Calculations on rhombohedral Sc3NaSe4 (No. 166) with r2SCAN yield a magnetization M of 0.00 Bohr magnetons per atom.
Calculations on monoclinic WZn2O4 (No. 15) with r²SCAN+U yield a magnetization M of 0.00 Bohr magnetons per atom.
Calculations on δ-ammonium bromide with optB86b-vdW yield a magnetization M of 0.00 Bohr magnetons per atom.
With r2SCAN, we obtain for H-type lanthanum disilicate (No. 2) a magnetization M of 0.00 Bohr magnetons per atom.
Calculations on MAB phase manganese aluminum boride with r2SCAN yield a magnetization M of 0.00 Bohr magnetons per atom.
With r²SCAN+rVV10, we obtain for orthorhombic AgRb2As (No. 63) a magnetization M of 0.00 Bohr magnetons per atom.
Calculations on YMn2O6 (P-31m) with r2SCAN yield a magnetization M of 0.56 Bohr magnetons per atom.
With r²SCAN0, we obtain for orthorhombic AgSbSiO5 (No. 52) a magnetization M of 0.00 Bohr magnetons per atom.
Calculations on tetragonal ordered Mg2In2.5Al0.5 (No. 83) with r2SCAN yield a magnetization M of 0.00 Bohr magnetons per atom.
Calculations on monoclinic Ni7Li3P4 (No. 12) with r2SCAN yield a magnetization M of 0.00 Bohr magnetons per atom.
With r2SCAN, we obtain for cubic PdNbTi2 (No. 225) (remark: the magnetic order is undecided) a magnetization M of 0.04 Bohr magnetons per atom.
With PBEsol, we obtain for tetragonal dizirconium silicide (No. 140) a magnetization M of 0.00 Bohr magnetons per atom.
With r2SCAN, we obtain for Ca3Sn5 (Cmcm) a magnetization M of 0.00 Bohr magnetons per atom.
Calculations on rucklidgeite (Bi2PbTe4) with rev-vdW-DF2 yield a magnetization M of 0.00 Bohr magnetons per atom.
Calculations on monoclinic Mn5O8 (No. 12) with r2SCAN yield a magnetization M of 0.00 Bohr magnetons per atom.
Calculations on cubic Er4Sb3 (No. 220) with r²SCAN+rVV10 (remark: 4f moments left out; the magnetic order is undecided) yield a magnetization M of 0.11 Bohr magnetons per atom.
Calculations on Mg4Nb6O19 (I23) with r²SCAN+rVV10 yield a magnetization M of 0.00 Bohr magnetons per atom.
Calculations on tetragonal Ta2Sr3O8 (No. 88) with r2SCAN yield a magnetization M of 0.00 Bohr magnetons per atom.
Calculations on trigonal ordered Rb0.25Na0.75Ag2 (No. 156) with r2SCAN yield a magnetization M of 0.00 Bohr magnetons per atom.
Calculations on tetragonal Pd4Rh (No. 87) with r2SCAN yield a magnetization M of 0.62 Bohr magnetons per atom.
Calculations on spinel In5CuS8 with HSEsol yield a magnetization M of 0.00 Bohr magnetons per atom.
Calculations on monoclinic MgMn2P2O8 (No. 14) with r²SCAN+U yield a magnetization M of 0.00 Bohr magnetons per atom.
Calculations on orthorhombic AlHf3C (No. 63) with r2SCAN yield a magnetization M of 0.00 Bohr magnetons per atom.
With r²SCAN+rVV10, we obtain for orthorhombic Ag3SbS4 (No. 31) a magnetization M of 0.00 Bohr magnetons per atom.
Calculations on Ca6Bi3O (Cmc21) with r²SCAN+rVV10 (remark: the magnetic order is undecided) yield a magnetization M of 0.06 Bohr magnetons per atom.
Calculations on InGeTe (R-3m) with r²SCAN+rVV10 yield a magnetization M of 0.00 Bohr magnetons per atom.
Calculations on titanite-type TaAlCaO5 with HSE06 yield a magnetization M of 0.00 Bohr magnetons per atom.
Calculations on rhombohedral Ni15Mn2Y2 (No. 166) with r2SCAN yield a magnetization M of 0.78 Bohr magnetons per atom.
Calculations on tetragonal AlSr2SbO6 (No. 87) with HSE06 yield a magnetization M of 0.00 Bohr magnetons per atom.
With r2SCAN, we obtain for Ca5Ag3 (I4/mcm) a magnetization M of 0.00 Bohr magnetons per atom.
With r²SCAN+rVV10, we obtain for NaGaS2 (I-42d) a magnetization M of 0.00 Bohr magnetons per atom.
Calculations on monoclinic Ta2CuTe4 (No. 6) with vdW-DF3-opt2 yield a magnetization M of 0.00 Bohr magnetons per atom.